Computed values

With r²SCAN, we obtain for hexagonal Sc6CrGa2 [P-62m] a product of resistivity and electron mean free path along the least favourable axis of 65.3 ×10⁻¹⁶ Ω m² and a transport spin polarization Pt of -3 %.
With r²SCAN, we obtain for orthorhombic Re3B [Cmcm] a product of resistivity and electron mean free path along the least favourable axis of 16.5 ×10⁻¹⁶ Ω m².
With r²SCAN, we obtain for orthorhombic Nb4GaC2 [Cmcm] a product of resistivity and electron mean free path along the least favourable axis of 29.2 ×10⁻¹⁶ Ω m².
Calculations on Zr4Mn3Ir [P2/m] with r²SCAN yield a product of resistivity and electron mean free path along the least favourable axis of 33.5 ×10⁻¹⁶ Ω m².